N on Si's site near the interface of SiO2 on the polar faces of 4H-SiC, 0.6 Å into the 4H-SiC from interface 2, the C face, (000-1), of 4H-SiC against SiO2, at a site bonded to 4 C / HISS (remark: one site in one model; includes a wider rearrangement of the stack; its depth differs with its charge; the same calculation in HSE06 missed its lab check) / effective U for charge state +2: 0.69 eV / effective U for charge state +1: 2.56 eV